the gas-phase reaction MoOCl4 + cyclo[OSiH2OSiH2OSiH2] → MoO(OSiH2OSiH2OSiH2Cl)Cl3, second reactant: a molecular model of a siloxane ring of three Si; surface modeled: silica by ωB97X-D3(BJ) (remark: the new group bends back onto the metal, which a surface may not allow) → Hirshfeld charge on the Mo in the product 0.88 e, Hirshfeld charge on the Si at the reaction site in the product 0.38 e
surface reaction AlF(ads) → Al(ads) + F(ads) on W(110) by r2SCAN+rVV10//rev-vdW-DF2 (remark: this method puts whole depositions too far uphill) → reaction energy (each species adsorbed separately) 0.79 eV
adsorbate-free CoSi2(111) cut to expose an intact Si-Co-Si sandwich layer, N atom (bonded to 2 C and Ti) of intact adsorbed Ti(NMe2)4, coverage 0.91 per nm² by r2SCAN+rVV10 → bond length N-C 1.45 Å, bond length N-Ti 1.97 Å, height above the adsorbate-free surface's top heavy atom 3.8 Å
Si substituting for Al at the coincidence interface of NiAl(110) with Ta-terminated WC-type TaN(0001), substituting on the most open Al site, one solute atom per 1.51 nm², matched at 13:20 surface cells, rotated by 16.1°, TaN strained by 1.5% and -0.6% by r2SCAN meta-GGA (remark: not checked against measurements; an idealized interface, with no sites tried inside the TaN) → segregation energy from a substitutional site in bulk NiAl (negative if bound) -0.27 eV
gas-phase reaction Mg(OEt)2 → Mg(OEt) + OEt by a collision-limit estimate on CCSD(T)//PBE0-D3(BJ) (remark: not checked against measurements) → log10 of an upper bound on the high-pressure rate constant in s⁻¹ (200 °C) -25.3, log10 of an upper bound on the high-pressure rate constant in s⁻¹ (300 °C) -17.6, log10 of an upper bound on the high-pressure rate constant in s⁻¹ (400 °C) -12.1
gas-phase negative ion formation via e⁻ + AsOBr2 → AsOBr⁻ + Br by r2SCAN-D4//ωB97X-D3(BJ) (remark: not checked against measurements) → thermochemical threshold energy at 0 K -0.77 eV
N2* ⟶ 2 N* on Al3Ti(110) with Al termination by harmonic transition-state theory on rev-vdW-DF2 (remark: this method missed its lab check on barriers) → log10 of the forward rate constant in s⁻¹ (200 °C) 10.3, log10 of the forward rate constant in s⁻¹ (300 °C) 10.8, log10 of the forward rate constant in s⁻¹ (400 °C) 11.2, log10 of the backward rate constant in s⁻¹ (300 °C, per site at unit coverages) -6.3, log10 of the reaction probability per collision from the gas (300 °C) -0.2
c-Si, Y(Si), charge +1, Y relaxed off the site, no free-carrier scattering, 1e20 defects/cm³ by r2SCAN + T-matrix and Boltzmann transport (remark: this method missed its lab check on dopants that give free carriers; rough, as its electronic state depends on the k-points; sensitive to a small gap between the defect's levels) → lattice thermal conductivity at 300 K (with only the defect's mass change) 91.4 W/(m K), lattice thermal conductivity at 300 K (with only the defect's force-constant change) 68.7 W/(m K)
alpha-Al2O3 (R-3c), F(O)–H(i) center, charge -2, C1 symmetry by HSE06 at r2SCAN's lattice → bond length H-Al (the shortest at the defect, 80-site cell, one k-point) 1.540 Å, bond length F-Al (the shortest at the defect, 80-site cell, one k-point) 1.704 Å
inverse spinel Zn2SnO4 (P4122), Ga(Zn), on the 4a site with 6 O neighbours at a mean 2.13 Å by HSE06 + a hydrogenic model with r2SCAN's band mass (remark: the host's gap may be too narrow; this method missed its lab check) → transition level above valence band (+1/0) 3.30 eV, transition level below conduction band (+1/0) 0.03 eV
aqueous cleavage of the In-O bond of In(OH)2(H2O)-OSn(OH)3 (a cluster model of an oxide of In, Ga, Zn or Sn, such as IGZO or ITO) by oxalic acid, 3 further explicit waters, etchant at 1 mol/L, a path on which the metal first binds the new group by ωB97M-V/C-PCM//B3LYP-D4 (remark: this method missed its lab check; no saddle was found, so a constrained structure stands in for it; includes the metal's uptake of water; the metal may hold too few waters; forms with a further bridge, which can be much lower, were left out) → Gibbs energy of the second transition state relative to the separated reactants (In-O forms, 25 °C) -7.4 kJ/mol
bare Ru(0001), (diethylamino)trimethylsilane adsorbed, 1.01 nm² cell by transition-state theory on rev-vdW-DF2//r2SCAN+rVV10 (remark: this method missed its lab check on desorption) → Arrhenius activation energy of molecular desorption (250 °C) 0.97 eV, log10 of the rate constant of molecular desorption in s⁻¹ (150 °C) 7.5, log10 of the rate constant of molecular desorption in s⁻¹ (250 °C) 9.7, log10 of the rate constant of molecular desorption in s⁻¹ (350 °C) 11.2, log10 of the rate constant of molecular desorption in s⁻¹ (450 °C) 12.2
amorphous InGaZnO4 with a low mass density of 5.53 g cm⁻³, In atom (bonded to 6 O; 2.84 Å from the defect) at interstitial H (charge -1; as a hydroxyl; nearest metals Zn at 2.4 Å, Zn at 2.6 Å, In at 2.8 Å, Zn at 3.2 Å and In at 3.3 Å) by LAK on r2SCAN geometries (remark: such values missed their lab check, which had only other elements; a learned potential made the glass; metals trap two of the electrons, and in HSE06 such forms are almost never as stable as charge +1; the sign means little, as η is near 1) → quadrupole coupling C_Q of ¹¹⁵In 160 MHz
the third transition state in the aqueous cleavage of the Ge-O bond of Ge(OH)F2-OGe(OH)3 (a cluster model of GeO2) by water, 3 further explicit waters, in pure water, associative path; at this point: H transfer by ωB97M-V/SMD//B3LYP-D4 → Ge-O Wiberg bond order (bond to the leaving group) 0.59, intrinsic atomic orbital charge on the central Ge 1.78 e, intrinsic atomic orbital charge on the leaving O -0.95 e
monoclinic HfO2 (P21/c), W(Hf), in its lowest form at each charge by HSE06 hybrid DFT (remark: not checked against measurements) → change in formation energy at a hydrostatic volume change of -1.5% (charge +2, Fermi level at the valence band top) -109 meV, change in formation energy at a hydrostatic volume change of +1.5% (charge +2, Fermi level at the valence band top) 66 meV, change in formation energy at -2% biaxial strain in the (001) plane (charge +2, Fermi level at the valence band top) -421 meV, change in formation energy at +2% biaxial strain in the (001) plane (charge +2, Fermi level at the valence band top) 223 meV, change in formation energy at -1% strain under uniaxial stress along [100] (charge +2, Fermi level at the valence band top) -104 meV, change in formation energy at +1% strain under uniaxial stress along [100] (charge +2, Fermi level at the valence band top) 98 meV
amorphous Ga-Zn oxide (Ga:Zn = 5:1), O atom (neighbours Ga at 1.87 Å (which has 3 O), Ga at 1.88 Å (5 O), Ga at 1.95 Å (5 O); 2.82 Å from the defect) at an O vacancy holding one H (charge 0; as H on metal; the missing O was bonded to 3 Ga; nearest metals Ga at 1.7 Å, Ga at 1.8 Å, Ga at 2.0 Å, Ga at 3.2 Å and Ga at 3.5 Å) by r2SCAN meta-GGA (remark: a learned potential made the glass; this form is never the stable one in HSE06) → net s spin on the atom (in its PAW sphere) 0.009 electrons, net p spin on the atom (in its PAW sphere) 0.037 electrons
gas-phase dissociation SeMe(SH)⁺ → Se(SH) + CH3⁺ by ωB97M-V//ωB97X-D3(BJ) (remark: not checked against measurements) → dissociation energy at 0 K 3.87 eV
rock-salt MgO, N(O)–V(O) center, in its lowest form at each charge by HSE06 hybrid DFT (remark: not checked against measurements) → lowest principal value of the elastic dipole (positive if it expands the crystal) (charge -1, Fermi level at the valence band top) 6.8 eV, middle principal value of the elastic dipole (positive if it expands the crystal) (charge -1, Fermi level at the valence band top) 7.4 eV, highest principal value of the elastic dipole (positive if it expands the crystal) (charge -1, Fermi level at the valence band top) 7.7 eV
OH-terminated amorphous Ta2O5 (4.7 OH nm⁻²), tetrakis(dimethylamido)hafnium adsorbed on a full inhibitor layer of aniline (bound by aniline + OH* → C6H6N* + H2O; 3.9 per nm²), less one molecule per cell,, 1.27 nm² cell by ωB97M-V//r2SCAN+rVV10 (remark: not checked against measurements; one patch of a glass that a learned potential made; the slab has a lower form) → molecular adsorption energy (negative if bound) -0.88 eV
Si–O bond-breaking reaction with two HF in aqueous etching of SiO2, modeled by the Si(OSiH3)2(OH)-OSiH3 cluster, 3 further explicit waters, etchant at 1 mol/L, its parts already together, associative path by LC-ωPBE-D3(BJ)/SMD//B3LYP-D4 (remark: this method missed its lab check; the change with temperature is unreliable) → log10 of the Eyring rate per bond in s⁻¹ (80 °C, 1 mol/L of preassociated etchant) 0.8
monoclinic HfO2(001)/amorphous SiO2 stack, O vacancy with added 2 H (charge +4; 1.6 Å into the monoclinic HfO2 from the interface; nearest its centre are O at 2.1 Å, Hf at 2.1 Å and O at 2.2 Å) in a stack by PBEsol on HSE06 geometries (remark: atoms' shifts narrowly missed their lab check; one small model of the interface; the passivant doesn't stay bonded at the defect) → initial-state O 1s binding-energy shift caused by the defect (one atom 2.8 Å from the defect's centre) 1.57 eV, initial-state Hf 4f binding-energy shift caused by the defect (one atom 3.0 Å from the defect's centre) 0.90 eV, initial-state Hf 4f binding-energy shift caused by the defect (one atom 3.2 Å from the defect's centre) 0.96 eV, initial-state O 1s binding-energy shift caused by the defect (mean over 2 atoms 3.4 Å from the defect's centre) 1.31 eV, initial-state Hf 4f binding-energy shift caused by the defect (one atom 3.7 Å from the defect's centre) 1.44 eV, initial-state O 1s binding-energy shift caused by the defect (one atom 3.8 Å from the defect's centre) 1.58 eV
free-standing (100) slab of tetragonal (P42/nmc) ZrO2 with 8 cation layers, indexed on a 3.6 × 3.6 × 5.2 Å cell, with 3 H2O taken up on each face per 37 Å² cell by one-shot HSE06 on r2SCAN+rVV10 orbitals and geometries (remark: the same calculation in r2SCAN+rVV10 missed its lab check) → surface energy (mean of both faces, relative to the crystal and free H2O at 0 K) -0.13 J/m2
amorphous oxide with a metal composition of In:Ga:Zn = 5:1:6, nearest metal to an H on metal at an O vacancy holding one H (charge +1) by r2SCAN ΔSCF (remark: not checked against measurements; a learned potential made the glass; some sites include a lasting rearrangement of the glass) → scatter (1σ) of the core-level Zn 2p binding-energy shift (over 4 sites where that is Zn) 0.14 eV
gas-phase dissociation AlF3(SMe2)⁺ (in loosely held pieces) → AlF2(SMe2) + F⁺ by ωB97M-V//ωB97X-D3(BJ) (remark: not checked against measurements) → dissociation energy at 0 K 14.96 eV